Simulation summary

Hg3SSe2 in P3m1 by PET-OMat-S (machine-learned potential) → lowest optical phonon at the zone centre (negative if imaginary) 17.14 cm⁻¹
rhombohedral CaScSeS in R3m by HSE12s → density of states within about 0.2 eV of the Fermi level 0.369 states/eV per atom, mean Fermi velocity 5.663 10⁵ m/s